At the GFN1-xTB (tight binding) level, Ge3Si in P-3m1 (+2% biaxial strain in the (11-20) plane, other dimensions held) shows a min. optical phonon freq. at Γ (imag. as negative) of 45.25 cm-1.
According to PET-MAD-S 1.6 (machine-learned potential), beta-Si3N4 in P63/m (at 4 GPa) has a min. optical phonon freq. at Γ (imag. as negative) of 176.8 cm-1.
At the PBEsol level, rhombohedral antimony (-1% uniaxial strain along [11-20]) shows a min. optical phonon freq. at Γ (imag. as negative) of 86.55 cm-1.
According to PBE, trigonal beryllium chloride (BeCl₂) in P3₁21 has a min. optical phonon freq. at Γ (imag. as negative) of 50.41 cm-1.
At the AM05 level, tetragonal HfTa in P4/mmm shows a min. optical phonon freq. at Γ (imag. as negative) of 67.16 cm-1.
According to MACE-MPA-0 (machine-learned potential), TiPtZn2 in Fm-3m has a min. optical phonon freq. at Γ (imag. as negative) of 93.46 cm-1.
According to MACE-MPA-0 (machine-learned potential), cubic As₂Sn₂O₇ in Fd-3m has a min. optical phonon freq. at Γ (imag. as negative) of -291.8 cm-1.
According to PBEsol, tetragonal TeSe in P4/mmm has a min. optical phonon freq. at Γ (imag. as negative) of 89.02 cm-1.
According to PET-MAD-S 1.6+D3(BJ) (machine-learned potential), GaBNAs in P-6m2 (on the lattice of AlBNAs) has a min. optical phonon freq. at Γ (imag. as negative) of 27.80 cm-1.
According to PBEsol, CoRuAl in F-43m has a min. optical phonon freq. at Γ (imag. as negative) of 170.8 cm-1.
According to PBE, tetragonal BeHgS₂ in P4/mmm has a min. optical phonon freq. at Γ (imag. as negative) of -367.4 cm-1.
According to PBEsol, tetragonal ScGaN₂ in P4/mmm (on the lattice of ScAlN2) has a min. optical phonon freq. at Γ (imag. as negative) of 151.3 cm-1.
According to LDA, orthorhombic CsNa₄ in Immm has a min. optical phonon freq. at Γ (imag. as negative) of 49.26 cm-1.
At the PET-OMat-S (machine-learned potential) level, cubic ZnHF in F-43m shows a min. optical phonon freq. at Γ (imag. as negative) of 132.9 cm-1.
According to LDA, trigonal InBSb₂ in P3m1 has a min. optical phonon freq. at Γ (imag. as negative) of 33.57 cm-1.
According to SevenNet-l3i5 (machine-learned potential), rhombohedral InGaO₃ in R3c has a min. optical phonon freq. at Γ (imag. as negative) of 128.3 cm-1.
At the SevenNet-l3i5 (machine-learned potential) level, tetragonal CaLaAlO₄ in I4mm (on the lattice of SrLaAlO4) shows a min. optical phonon freq. at Γ (imag. as negative) of 96.82 cm-1.
According to MACE-MPA-0 (machine-learned potential), CuZnO2 in R3m has a min. optical phonon freq. at Γ (imag. as negative) of 43.65 cm-1.
At the PBEsol level, tetragonal SrPbTi₂O₆ in P4mm shows a min. optical phonon freq. at Γ (imag. as negative) of -70.25 cm-1, a ⟨ε_∞⟩ of 7.003, a directionally averaged long-wavelength refractive index of 2.646 and a birefringence Δn (n_e − n_o) of -0.117. In experiments on Pb0.5Sr0.5TiO3 (alloy), the refractive index is 2.27 (film, at 532 nm).
At the PBE level, cubic zirconium dioxide in Fm-3m (at 5 GPa) shows a min. optical phonon freq. at Γ (imag. as negative) of 243.0 cm-1, a ⟨ε_∞⟩ of 5.789, a directionally averaged long-wavelength refractive index of 2.406 and a birefringence Δn (n_e − n_o) of 0.000. In the lab, ZrO2 (baddeleyite, P21/c) at ambient pressure shows a size of the birefringence of 0.07 (greatest minus least index). In the lab, ZrO2 (cubic, Fm-3m) at ambient pressure shows an electronic permittivity of 4.8 and a refractive index of 2.15 (single crystal, at 589 nm).
According to PBE, trigonal Al₃P₂As in P3m1 (-3.6% uniaxial strain along [0001], other dimensions held) has a min. optical phonon freq. at Γ (imag. as negative) of 74.01 cm-1, a ⟨ε_∞⟩ of 8.478, a directionally averaged long-wavelength refractive index of 2.912 and a birefringence Δn (n_e − n_o) of -0.038.
According to PBEsol, Ni7Si4 in P-6m2 has a min. optical phonon freq. at Γ (imag. as negative) of 66.01 cm-1.
According to PBE+D3(BJ), BeBr2 in Ibam (-2.4% uniaxial strain along [001]) has a min. optical phonon freq. at Γ (imag. as negative) of 49.32 cm-1, a ⟨ε_∞⟩ of 3.144 and a directionally averaged long-wavelength refractive index of 1.773.
At the PET-OMat-S (machine-learned potential) level, WC-type niobium mononitride (+3.6% shear strain between [1-100] and [11-20]) shows a min. optical phonon freq. at Γ (imag. as negative) of 510.5 cm-1.
At the EAM (force field) level, tetrataenite (NiFe) (+1.8% shear strain between [110] and [001]) shows a min. optical phonon freq. at Γ (imag. as negative) of 364.1 cm-1.
At the optB88-vdW level, SnS2 in I-42d (remark: doubtful: it relaxed to a cell whose proportions differ from the given one's by over 8%) shows a min. optical phonon freq. at Γ (imag. as negative) of 64.40 cm-1.
According to LDA, KLaO2 in R-3m has a min. optical phonon freq. at Γ (imag. as negative) of 95.10 cm-1, a ⟨ε_∞⟩ of 3.784, a directionally averaged long-wavelength refractive index of 1.945 and a birefringence Δn (n_e − n_o) of -0.210.
According to PBE, rhombohedral Hg₅Se₂Te₃ in R3m (+2% biaxial strain in the (001) plane) has a min. optical phonon freq. at Γ (imag. as negative) of 15.53 cm-1.
At the PBE level, SrLaInO4 in I4mm shows a min. optical phonon freq. at Γ (imag. as negative) of -85.73 cm-1.
At the PBE+D3(BJ) level, trigonal Ca₂Cl₃Br in P3m1 shows a min. optical phonon freq. at Γ (imag. as negative) of 28.92 cm-1 and a ⟨ε_∞⟩ of 2.907.
According to rVV10, monoclinic WMoO₆ in Pm (+2.4% uniaxial strain along [010]) has a min. optical phonon freq. at Γ (imag. as negative) of 69.66 cm-1.
At the SevenNet-0 (machine-learned potential) level, hexagonal NbSiC₂ in P6₃mc shows a min. optical phonon freq. at Γ (imag. as negative) of 70.13 cm-1.